Computed values

* tetragonal NbTa4 (space group I4/m, No. 87): r²SCAN L* 70, redness (a*) 9, CIELAB yellow-blue coordinate b* -4, CIELAB chroma C* 10
* monoclinic AlGaZn (space group C2/m, No. 12): r²SCAN L* 94, redness (a*) -1, CIELAB yellow-blue coordinate b* 0.00, CIELAB chroma C* 1